Simulation summary

SrSnBi2 (space group I4/mmm), -1.6% uniaxial strain along [110]; PET-OMAD-S (machine-learned potential); E_strain 1.348 meV atom⁻¹; tension-positive uniaxial stress -0.921 GPa
tetragonal CoAgZn2 (space group P4/mmm), biaxially strained by +0.5% in the (001) plane; PW91 (remark: without LO-TO splitting); maximum zone-center phonon frequency (no LO-TO splitting) 224 cm^-1
rock-salt TiN (space group Fm-3m); GFN1-xTB (tight binding) (remark: without LO-TO splitting); maximum zone-center phonon frequency (no LO-TO splitting) 289 cm^-1
orthorhombic Ti3MoSi4 (space group Pmmm), biaxially strained by -0.75% in the (010) plane; DFT (PBEsol); maximum distance from Si to its first-shell neighbors 2.871 angstrom; perpendicular strain ε_⊥ along the (010) normal 0.832 %
Sr2HfSnO6 (space group P4/mcc); PBE0; calculated E_gap 6.11 eV
TaNbP2 (space group Imm2); SevenNet-l3i5 (machine-learned potential); formation energy per atom -0.97 eV/atom
trigonal C2Si (space group P3m1); DFT (PBE); VRH shear modulus G 198.7 GPa; isotropic Young's modulus in the Voigt–Reuss–Hill (VRH) scheme 466.9 GPa; second-order elastic constant C11 486.9 GPa; second-order elastic constant C12 127.1 GPa; second-order elastic constant C13 66.88 GPa
tetragonal Fe3Co2Ni (space group P4/mmm); r2SCAN meta-GGA (remark: doubtful: the average over energy may be far from the value at the Fermi level itself, and can even change the other way); density of states within about 0.2 eV of the Fermi energy 0.776 states/eV per atom; near-E_F spin polarization -66.38 %